Calculated properties

the gas-phase dissociative ionization e⁻ + Ca(allyl)2 → Ca(allyl)⁺ + allyl + 2 e⁻ was studied in r²SCAN-D4//ωB97X-D3(BJ) (remark: not checked against measurements), where its 0 K thermochemical limit for the reaction equals 7.62 eV.
Within HSE06 ΔSCF on r²SCAN+rVV10 geometries, a C atom (in C6H18HfN3; bonded to 3 H and N; one of 6 alike) of the adsorbed product of the step O-H* + Hf(NMe2)4 → O-Hf(NMe2)3* + HNMe2 on GaAs(110) with 1 ML of OH on Ga and 1 ML of H on As (1 ML = one per top-layer atom of that element) (coverage 0.74 per nm²) (remark: its lab check passed, but had no case like this; the surface is metastable, as it has a lower form; the product may have lower forms) is found to have a C 1s core-level binding energy (CLBE, from the surface's pre-adsorption vacuum level, aligned to one measured peak) of 290.13 eV.
Within PBEsol ΔSCF on r²SCAN+rVV10 geometries, a surface Mo atom (bonded to 10 Mo, and to N of the adsorbate; 0.1 Å above the adsorbate-free surface's top heavy atom) beside intact adsorbed HNMe2 on bare Mo(110) slab (coverage 0.89 per nm²) (remark: its lab check passed, but had no case like this) is found to have a Mo 3d5/2 core-level binding energy relative to EF (calibrated against one experimental peak) of 227.81 eV and a Mo 3d5/2 chemical shift referenced to the substrate's own Mo 3d5/2 line of -0.08 eV.
the gas-phase reaction InH2(NHtBu) → InH2(NH2) + Me2C=CH2 was studied in ωB97M(2)//PBE0-D3(BJ) (remark: not checked against measurements), where its enthalpy of activation at 298 K (one step) equals 289.5 kJ/mol.